DFT results

DFT (r2SCAN) run on amorphous InGaZnO4 of low density (4.75 g/cm³), In atom (bonded to 5 O; 3.81 Å from the defect) at an O vacancy holding one H (charge -1; as H on metal; the missing O was bonded to 2 In and 1 Ga; nearest metals Ga at 1.6 Å, In at 2.3 Å, Ga at 3.3 Å, In at 3.6 Å and In at 3.7 Å) (remark: not checked against measurements; a learned potential made the glass; metals trap two of the electrons, and in HSE06 such forms are almost never as stable as charge +1; without the cell's charged background, about 0.2 eV higher per unit of positive charge; with the core hole its sign may differ) finished: initial-state In 1s binding-energy shift (relative to its element's mean in the defect-free film) = -0.23 eV, initial-state In 1s binding-energy shift (relative to the same atom without the defect) = -0.27 eV
DFT (r2SCAN) run on non-crystalline In-Ga oxide of metal composition In:Ga = 1:1, In atom (bonded to 6 O; 3.71 Å from the defect) at an O vacancy holding two H (charge +2; as one H on metal and a hydroxyl; the missing O was bonded to 2 In and 1 Ga; nearest metals Ga at 1.9 Å, In at 2.3 Å, In at 2.3 Å, Ga at 3.6 Å and In at 3.7 Å) (remark: not checked against measurements; a learned potential made the glass; without the cell's charged background, about 0.2 eV higher per unit of positive charge; with the core hole its sign may differ) finished: initial-state In 1s binding-energy shift (relative to its element's mean in the defect-free film) = -0.06 eV, initial-state In 1s binding-energy shift (relative to the same atom without the defect) = 0.03 eV
DFT (r2SCAN) run on amorphous In-Ga-Zn oxide (In:Ga:Zn = 3:1:2), In atom (neighbours O at 2.05, 2.13, 2.19 and 2.26 Å; H at 1.82 Å; nearest metal In at 3.03 Å; 1.82 Å from the defect) at an O vacancy holding one H (charge +1; as H on metal; the missing O was bonded to 3 In and 1 Ga; nearest metals In at 2.0 Å, In at 2.2 Å, In at 2.3 Å, Ga at 2.8 Å and Zn at 3.2 Å) (remark: not checked against measurements; a learned potential made the glass; without the cell's charged background, about 0.2 eV higher per unit of positive charge; with the core hole its sign may differ) finished: initial-state In 1s binding-energy shift (relative to its element's mean in the defect-free film) = 0.70 eV, initial-state In 1s binding-energy shift (relative to the same atom without the defect) = 0.29 eV
DFT (r2SCAN) run on amorphous In-Ga-Zn oxide (In:Ga:Zn = 4:1:1), In atom (bonded to 6 O; 3.83 Å from the defect) at interstitial H (charge -1; as a hydroxyl; nearest metals In at 2.3 Å, Zn at 2.4 Å, In at 2.5 Å, Zn at 2.5 Å and In at 2.7 Å) (remark: not checked against measurements; a learned potential made the glass; it may ionize in a larger cell; metals trap two of the electrons, and in HSE06 such forms are almost never as stable as charge +1; without the cell's charged background, about 0.2 eV higher per unit of positive charge; with the core hole its sign may differ) finished: initial-state In 1s binding-energy shift (relative to its element's mean in the defect-free film) = -0.14 eV, initial-state In 1s binding-energy shift (relative to the same atom without the defect) = 0.24 eV